Calculated properties

When a freestanding NW (wire axis ∥ [10-10], D = 0.44 nm) of trigonal Pt2Al3 in #164 (7 atoms per repeat, as Al4Pt3) is calculated with r2SCAN (remark: partly reconstructed from the ideal cut), the mean change in bond length on relaxing from the ideal cut is -2.9 % and the largest distance between nuclei across the wire is 3.4 Å.